DFT results

AgCuZn4 [P4/mmm] by MACE-MPA-0 (machine-learned potential) (remark: doubtful: the cell is unstable against strain in DFT) => elastic constant C11 46.78 GPa, elastic constant C12 73.55 GPa, elastic constant C13 61.54 GPa, elastic constant C33 86.26 GPa, elastic constant C44 31.44 GPa
BaSrGa2Ge2 [P4mm] by SevenNet-0 (machine-learned potential) => elastic constant C11 28.97 GPa, elastic constant C12 25.99 GPa, elastic constant C13 17.59 GPa, elastic constant C33 35.65 GPa, elastic constant C44 -3.06 GPa
YCu5Te [P4/mmm] by PET-OMat-S (machine-learned potential) => elastic constant C11 73.18 GPa, elastic constant C12 74.83 GPa, elastic constant C13 65.46 GPa, elastic constant C33 128.7 GPa, elastic constant C44 -19.74 GPa
ScB4N5 [I-4m2] by SevenNet-l3i5 (machine-learned potential) => elastic constant C11 578.6 GPa, elastic constant C12 68.06 GPa, elastic constant C13 237.1 GPa, elastic constant C33 568.5 GPa, elastic constant C44 -29270 GPa
Cs2MgI4 [I4/mmm] by PET-OMAD-S (machine-learned potential) => elastic constant C11 25.27 GPa, elastic constant C12 4.23 GPa, elastic constant C13 6.90 GPa, elastic constant C33 24.62 GPa, elastic constant C44 -0.04 GPa, highest zone-centre vibration of the computed cell 185.5 cm⁻¹
Fr2KLuI6 [Fm-3m] by DFT (PBEsol) => elastic constant C11 30.11 GPa, elastic constant C12 3.40 GPa, elastic constant C44 -0.81 GPa
Mo2Co2PtNi [P4/mmm] by DFT (PBEsol) (remark: doubtful: the cell is unstable against strain in DFT) => elastic constant C11 255.9 GPa, elastic constant C12 318.6 GPa, elastic constant C13 193.6 GPa, elastic constant C33 434.1 GPa, elastic constant C44 90.04 GPa
AgSnBi [F-43m] by PET-OMAD-S (machine-learned potential) => elastic constant C11 71.41 GPa, elastic constant C12 48.21 GPa, elastic constant C44 -4.74 GPa